Computed values

BaCdGeSe4 (Ama2, no. 40); r²SCAN+rVV10; calculated bandgap: 1.93 eV; vs measured: BaCdGeSe4 (orthorhombic): band gap = 1.77 eV
La4AgTe3 (P2/c); Boltzmann equation in r²SCAN (remark: without scattering by electrons; metallic, and in good metals electrons carry most of the heat; the lattice part leaves out scattering by electrons, so may be too high); κph anisotropy (most conductive over least conductive direction) at T = 300 K in r2SCAN: 1.12; minimum over directions of the r2SCAN lattice thermal conductivity (LTC) at 300 K: 7.53 W m-1 K-1; lattice thermal conductivity (κxx + κyy + κzz)/3 at 300 K (r2SCAN, BTE): 7.84 W m-1 K-1
potassium scandium molybdate (KScMo2O8) (P-3m1, no. 164); Meep, on r²SCAN with the gap of HSE06; efficiency of one zone of a flat lens at a wavelength of 532 nm: 20.8 %
gallium antimonate (GaSbO4) (Cmmm, no. 65); r2SCAN; atomic volume: 10.8 A^3/atom